Simulation summary

orthorhombic Ca₂SnO₄ (calcium orthostannate) (Pbam), Sc-on-Ca substitution, 1 of 8 replaced / MS1 (remark: doubtful: it includes the strain energy of another functional's geometry) / ΔE_sub: 0.36 eV